interstitial H near the HfO2/GaAs(110) interface, 0.2 Å into the GaAs from interface 2, the lower (110) face of GaAs against HfO2, bonded to 1 O at charge +1, bonded to 2 Hf at charge -1, Fermi level at the VBM of GaAs, against H2 molecules by r²SCAN (remark: one site in one model; its depth differs with its charge; not checked against measurements) -> E_form(q = -1) 1.03 eV
extra H atom at an interstitial site near the amorphous HfO2/amorphous In2O3 interface, amorphous In2O3 layer, 3.2 Å away from interface 1, bonded to 1 oxygen when the charge is +1 and to 1 indium when it is -1, Fermi level at the top of the valence band of amorphous In2O3, with respect to H2 molecules by HISS (remark: one site in one model; not converged with the cell's size; not checked against measurements) -> E_form(q = -1) 4.20 eV
N_O near the a-Al2O3/a-InGaZnO4 interface, 0.6 Å into the amorphous InGaZnO4 from interface 2, at a site bonded to 1 Al + 1 Ga + 1 In, Fermi level at the VBM of amorphous InGaZnO4, against N2 molecules and O2 molecules by r²SCAN (remark: one site in one model; not checked against measurements) -> E_form(q = 0) 4.71 eV, E_form(q = -1) 6.23 eV
S_O near the interface of monolayer MoS2 capped with amorphous HfO2, 0.9 Å into the amorphous HfO2 from interface 2, at a site bonded to 3 Hf, Fermi level at the VBM of monolayer MoS2, against orthorhombic S8 and O2 molecules by r²SCAN+rVV10 (remark: one site in one model; not checked against measurements) -> E_form(q = 0) 2.65 eV
Al(CH3CH(CH2)CH3)F adsorbed on Al-terminated D023-ZrAl3(110) by rev-vdW-DF2 (remark: this method missed its lab check) -> formation energy relative to Al(s), CH4(g), HF(g) and H2(g) -0.14 eV
interstitial O near the interface of amorphous Al2O3 on bixbyite In2O3(001), 0.0 Å into the amorphous Al2O3 from interface 2, bonded to 2 Al + 1 O at charge +2, bonded to 4 In at charge -2, Fermi level at the VBM of bixbyite In2O3, against O2 molecules by HSE (remark: one site in one model; its depth differs with its charge; not checked against measurements) -> E_form(q = -1) 4.45 eV
Al(CH3)2 on Al/Ni-terminated NiAl(110) with preadsorbed acac (2.4 nm⁻²), 1.64 nm² cell, acac: acetylacetonate by RPBE//rev-vdW-DF2 (remark: the same calculation in rev-vdW-DF2 missed its lab check on clean surfaces) -> formation energy relative to Al(s), CH4(g) and H2(g) 1.24 eV
H* on Co-precovered, Al/Co-terminated CoAl(110) (17.6 Co*/nm²), 0.91 nm² surface supercell by r²SCAN+rVV10//rev-vdW-DF2 (remark: the same calculation in rev-vdW-DF2 missed its lab check on clean surfaces; the energy of spin polarization is rev-vdW-DF2's; the slab's lower magnetic state isn't used) -> reaction energy of formation from gaseous H2 -0.77 eV
near-interface V_Ge in a SiO2/Si0.75Ge0.25(110) stack (Si0.75Ge0.25 strained to the Si lattice), 2.9 Å deep on the Si0.75Ge0.25 side of interface 1, site with 1 Ge and 3 Si bonds, EF = E_VBM(Si0.75Ge0.25), μ from Ge by r²SCAN (remark: one site in one model; a nearby site is lower; a lower state of another sort isn't counted; not checked against measurements) -> E_form(q = +1) 3.72 eV
N atom adsorbed on the Rh(100) surface by rev-vdW-DF2 (remark: this method missed its lab check) -> reaction energy of formation from gaseous NH3 and gaseous H2 0.26 eV
V_O defect in amorphous In-Ga-Sn oxide, In/Ga/Sn = 4/1/1, averaged over 4 sites with 3 In neighbours around the O site, EF at the CBM, relative to ½O2 by HSE (remark: a learned potential made the glass; not checked against measurements; some of its traps are shallow in r2SCAN, and may ionise in a larger cell) -> E_form, charge state 0 3.40 eV
H interstitial near where pseudomorphic Al0.5Ga0.5N meets the (0001) face of GaN, 2.7 Å into the GaN from interface 1, the Ga face, (0001), of GaN against Al0.5Ga0.5N, bonded to 1 N at charge +1, bonded to 3 Ga at charge -1, Fermi level at the VBM of GaN, against H2 molecules by HISS (remark: one site in one model; its depth differs with its charge; not checked against measurements) -> E_form(q = -1) 5.54 eV
an Al vacancy near the interface of pseudomorphic Al0.25Ga0.75N on GaN(0001), 1.0 Å into the Al0.25Ga0.75N from interface 2, the N face, (000-1), of GaN against Al0.25Ga0.75N, at a site bonded to 4 N, Fermi level at the VBM of GaN, against fcc Al by r²SCAN (remark: one site in one model; not checked against measurements) -> E_form(q = 0) 9.37 eV, E_form(q = -1) 10.31 eV, E_form(q = -2) 11.61 eV, E_form(q = -3) 13.31 eV
an O vacancy near the interface of amorphous Y2O3 on amorphous SiO2, 0.2 Å into the amorphous SiO2 from interface 1, at a site bonded to 2 Si + 1 Y, Fermi level at the VBM of amorphous Y2O3, against O2 molecules by r²SCAN (remark: one site in one model; not checked against measurements) -> E_form(q = +1) 5.59 eV, E_form(q = 0) 5.60 eV
Ti(N(CH3)2)2Cl adsorbed on Si/Ti-terminated Ti5Si3(0001) by RPBE//rev-vdW-DF2 (remark: the same calculation in rev-vdW-DF2 missed its lab check; the program warned about an electronic state) -> formation energy E_f with respect to solid titanium and gaseous CH4, NH3, HCl and H2 0.84 eV
atomic H adsorbed on Co/Si-terminated CoSi(100) precovered with 2.6 acac per nm², 1.56 nm² cell, acac: acetylacetonate by optB88-vdW//rev-vdW-DF2 (remark: the same calculation in rev-vdW-DF2 missed its lab check on clean surfaces) -> reaction energy of formation from gaseous H2 -0.10 eV
Ga_Hf near the a-HfO2/a-InGaZn4O7 interface, 1.0 Å into the amorphous HfO2 from interface 1, at a site bonded to 7 O, Fermi level at the VBM of amorphous InGaZn4O7, against α-Ga and hcp Hf by HSE (remark: one site in one model; includes a wider rearrangement of the stack; not converged with the cell's size; a hybrid's energy for a metal is a doubtful reference; not checked against measurements) -> E_form(q = +1) 5.40 eV
TaCl on Al-precovered (17.2 nm⁻²), Al-terminated Al3Ta(110), 1.4 nm² surface supercell by rev-vdW-DF2 (remark: this method missed its lab check on clean surfaces; the surface itself rearranges) -> formation energy relative to Ta(s), HCl(g) and H2(g) -0.52 eV, adsorption energy relative to that on the clean surface (positive = destabilized) -0.33 eV
single F-for-O substitution in an amorphous oxide with cation composition In:Ga:Zn = 1:4:1, former O site (originally 3 × Ga at 1.82/2.03/2.18 Å, 1 × In at 2.34 Å), EF at CB edge, vs. 1/2 F2 and 1/2 O2 by HSE (remark: a learned potential made the glass; not checked against measurements; one site in one model) -> E_form, charge state +1 -0.14 eV, E_form, charge state -1 0.29 eV
AlH3Cl adsorbed on the Al-terminated Ni2Al3(10-11) surface by optB88-vdW//rev-vdW-DF2 (remark: the same calculation in rev-vdW-DF2 missed its lab check) -> formation energy relative to Al(s), HCl(g) and H2(g) -3.05 eV
interstitial O in amorphous In-Ga-Zn oxide (In:Ga:Zn = 2:1:1), at a site where it rests at charge 0 as a peroxide ion, with O bonded to Ga at 2.05 Å, In at 2.49 Å, In at 2.60 Å, and O bonded to In at 2.15 Å, In at 2.21 Å, Fermi level at the conduction band minimum, against ½O2 by r²SCAN (remark: a learned potential made the glass; not checked against measurements, and a related check on crystals missed; a single hole may be bound too weakly; one site in one model; a lower form of another sort isn't counted) -> E_form, charge state -1 0.46 eV
CHOH adsorbed on Mo(110) precovered with 1.1 PhMe per nm², 1.75 nm² surface supercell by RPBE//rev-vdW-DF2 (remark: the same calculation in rev-vdW-DF2 missed its lab check on clean surfaces) -> E_form (ref. CH4(g), H2O(g), H2(g)) 1.86 eV
interstitial H near the interface of Al2O3 on In-terminated InAs(001), 7.1 Å into the InAs from interface 1, the upper cation-terminated (001) face of InAs against Al2O3, bonded to 1 As at charge +1, bonded to 1 In at charge -1, Fermi level at the VBM of InAs, against H2 molecules by r²SCAN (remark: one site in one model; its depth differs with its charge; not checked against measurements) -> E_form(q = -1) 2.01 eV
SiH2I adsorbed on Si-terminated C54-TiSi2(111) precovered with 1.7 C6H6 per nm², 1.82 nm² cell by r²SCAN+rVV10//rev-vdW-DF2 (remark: the same calculation in rev-vdW-DF2 missed its lab check on clean surfaces) -> E_form (ref. SiH4(g), HI(g), H2(g)) -1.59 eV